Simulation summary

At the LAK on r²SCAN geometries level, a Ga atom (neighbours O at 1.78, 1.83 and 1.90 Å; nearest metal Ga at 3.19 Å; 1.88 Å from the defect) at an O vacancy (charge +1; the missing O was bonded to 3 Ga; nearest metals Ga at 1.9 Å, Ga at 2.0 Å, Ga at 2.4 Å, Ga at 2.9 Å and In at 3.7 Å) in indium gallium oxide (amorphous, 1 In per 5 Ga) (remark: not checked against measurements; a learned potential made the glass; the isotropic part lacks core polarization; this form is never the stable one in HSE06) shows a ⁶⁹Ga Fermi-contact hyperfine constant of 614 MHz, a principal hyperfine parameter Aii(⁶⁹Ga), smallest by absolute value of 572 MHz, an intermediate-magnitude ⁶⁹Ga A-tensor principal component of 575 MHz and a ⁶⁹Ga hyperfine principal value (largest in magnitude) of 697 MHz.